Calculated properties

formula & symmetry & case & functional & volume [A^3/atom] \\
\hline
MoSTe & R3m & -1.5% biaxial strain in the (0001) plane & DFT-LDA & 20 \\